Calculated properties

Formula & Symmetry & Case & Theory & Remark & ΔE relative to the WZ phase [meV atom⁻¹] \\
\hline
hexagonal AlN & No. 187 & - & DFT-PBEsol & - & 767.9 \\
rocksalt GaN & No. 225 & - & DFT-PBE & doubtful: it includes the strain energy of another functional's geometry & 332.5 \\
rock-salt CdS & Fm-3m & - & DFT-r2SCAN & - & 83.74 \\
cadmoselite (CdSe) & - & relaxed from Cmc2_1 & DFT-PBEsol & - & 0.00 \\
hexagonal TaN & No. 194 & - & SCAN & doubtful: it includes the strain energy of another functional's geometry & -158.8 \\
zinc-blende GaP & F-43m & - & DFT-PBEsol & - & -8.13 \\
zincblende BP & - & - & SevenNet-l3i5 (machine-learned potential) & - & -4.12 \\
ZnO & P42/mnm & - & rigid-ion Morse (force field) & doubtful: it includes the strain energy of another functional's geometry & 30.28 \\
hexagonal CdTe & No. 194 & - & MS2 & doubtful: it includes the strain energy of another functional's geometry & 151.1 \\
hexagonal InN & No. 194 & - & DFT-PBE & doubtful: it includes the strain energy of another functional's geometry & 379.4 \\
rocksalt WN & - & - & rSCAN & doubtful: it includes the strain energy of another functional's geometry & 416.4 \\
monoclinic SiGe & No. 6 & - & LAK & doubtful: it includes the strain energy of another functional's geometry & -28.85 \\